Calculated properties

At the r2SCAN+rVV10 level, a gain peak (mostly the bend of NH bonded to two Si) in the infrared difference spectrum (after less before, reacting groups only, field normal to the surface, 20 cm-1 line width) of the step O-H* + HfCl4 → O-HfCl3* + HCl on β-phase Si3N4 (0001) surface with areal densities of 6.0 OH/nm² and 6.0 NH/nm² (cell area 1.5 nm²) (remark: not checked against measurements; the product may have lower forms) shows an increase in IIR per cell, reported as one line of the same peak amplitude of 13 km/mol.

According to r2SCAN+rVV10, a gain peak (mostly the antisymmetric C-H stretch of CH3 bonded to N; the 3rd highest in wavenumber of 4 such) in the infrared difference spectrum (after less before, reacting groups only, field normal to the surface, 20 cm-1 line width) of the step Hf(NMe2)4 → Hf(NMe2)3* + NMe2* on clean AlN(10-10) slab (cell area 0.9 nm²) (remark: not checked against measurements; the product may have lower forms) has an increase in IIR per cell, reported as one line of the same peak amplitude of 41 km/mol.

At the r2SCAN+rVV10 level, a gain peak (mostly the O-C stretch of CH3 bonded to O) in the infrared difference spectrum (after less before, reacting groups only, field normal to the surface, 20 cm-1 line width) of the step Si-H* + Hf(OMe)4 → Si-Hf(OMe)3* + MeOH on 2×1-reconstructed (100) face of silicon with one hydrogen atom chemisorbed on every dimer atom (cell area 1.2 nm²) (remark: not checked against measurements; the product may have lower forms) shows an increase in IIR per cell, reported as one line of the same peak amplitude of 100 km/mol.

According to r2SCAN+rVV10, a gain peak (mostly the O-H stretch of weakly hydrogen-bonded OH bonded to Si; the higher in wavenumber of 2 such) in the infrared difference spectrum (after less before, reacting groups only, field normal to the surface, 20 cm-1 line width) of the step O-H* + BCl3 → O-BCl2* + HCl on (101)-oriented alpha-cristobalite SiO2 with 4.9 Q3 Si-OH surface sites per nm² (cell area 1.6 nm²) (remark: not checked against measurements; the product may have lower forms) has an increase in IIR per cell, reported as one line of the same peak amplitude of 1.5 km/mol.